Computed values

interstitial H in amorphous In-Al-Zn oxide (In:Al:Zn = 3:1:2), 154-atom sample no. 3 | HISS + transition-state theory with r²SCAN prefactors (remark: a learned potential made the glass; the activation energy is too high, to judge by measurements on In-Ga-Zn oxides) | Arrhenius E_a of defect diffusivity D, charge +1, 100–400 °C: 1.61 eV | log10 of the diffusion pre-exponential factor D_0 in cm²/s, charge state +1, 100 to 400 °C: -0.3